Calculated properties

Q: What does LAK on r2SCAN geometries give for an O atom (bonded to 1 In and 2 Ga; 3.32 Å from the defect) at an O vacancy (charge 0; the missing O was bonded to 3 In and 1 Ga; nearest metals In at 2.0 Å, Ga at 2.0 Å, In at 2.2 Å, In at 2.5 Å and Zn at 3.5 Å) in amorphous InGaZnO4 of low density (4.75 g/cm³) (remark: such values missed their lab check; a learned potential made the glass)?
A: The ¹⁷O NMR quadrupolar coupling parameter C_Q is 3.82 MHz.